Simulation summary

Calculations on Sn₃Ca₂O₈ (C2/m, no. 12) (+2% uniaxial deformation along [010], cell otherwise fixed) with DFT-r2SCAN yield a strain energy E_s of 4.018 meV per atom and a uniaxial stress σ (positive in tension) of 4.562 GPa. Calculations on Y2ScInN4 (Pmm2) (-3.6% uniaxial strain along [001], other dimensions held) with DFT-r2SCAN yield a strain energy E_s of 21.17 meV per atom and a uniaxial stress σ (positive in tension) of -14.27 GPa. Calculations on chalcopyrite CdGeP₂ ((001) biaxial strain, ε = -1%) with DFT-r2SCAN yield a strain energy E_s of 1.428 meV per atom and an average in-plane stress (tensile positive) of -1.032 GPa. Calculations on TiNaKF₆ (P312, no. 149) (+3% biaxial strain parallel to (10-10), zero out-of-plane strain) with PET-OMat-S (machine-learned potential) yield a strain energy E_s of 4.381 meV per atom and an average in-plane stress (tensile positive) of 1.263 GPa. With DFT-HSE06, we obtain for Au₂Ni₄MnMgN₂ (I4/mmm, no. 139) ((100) biaxial strain, ε = -3%) (remark: not the ground state; doubtful) a strain energy E_s of 20.14 meV per atom and an average in-plane stress (tensile positive) of -8.966 GPa. With DFT-PBEsol, we obtain for Al₃PAsSb (P3m1, no. 156) ((11-20) biaxial strain, ε = +0.8%) a strain energy E_s of 1.289 meV per atom and an average in-plane stress (tensile positive) of 1.105 GPa. Calculations on PtTa (P4/nmm, no. 129) ((100) biaxial strain, ε = -1.5%) with PET-OMat-S (machine-learned potential) yield a strain energy E_s of 4.711 meV per atom and an average in-plane stress (tensile positive) of -2.972 GPa. Calculations on Tl₂Li₃Br₅ (C2/m, no. 12) ((001) biaxial strain, ε = -0.5%) with DFT-r2SCAN yield a strain energy E_s of 0.174 meV per atom and an average in-plane stress (tensile positive) of -0.200 GPa. With MACE-MPA-0 (machine-learned potential), we obtain for Zn₃CdMg₂O₆ (P3m1, no. 156) ((10-10) biaxial strain, ε = +0.8%) a strain energy E_s of 1.094 meV per atom and an average in-plane stress (tensile positive) of 2.049 GPa. With r²SCAN+D3(BJ), we obtain for YSeI (Pmmn, no. 59) ((001) biaxial strain, ε = -2%) a strain energy E_s of 7.345 meV per atom and an average in-plane stress (tensile positive) of -1.684 GPa. With MACE-MPA-0+D3(BJ) (machine-learned potential), we obtain for wolframite-type ScNbO4 (P2/c) (-2% uniaxial strain along [001]) a strain energy E_s of 3.010 meV per atom and a uniaxial stress σ (positive in tension) of -4.050 GPa. With DFT-r2SCAN, we obtain for HgCd₂Se₃ (Cc, no. 9) ((001) biaxial strain, ε = -0.75%) a strain energy E_s of 0.844 meV per atom and an average in-plane stress (tensile positive) of -0.626 GPa.